Computed values

At the r²SCAN level, As substituting for Co in B2 CoGa (space group Pm-3m) (1 in 16) (remark: doubtful: the cells may be in different spin or electronic states, so their differences needn't come from the stated change) shows a change in cell volume per atom of 4.939 %.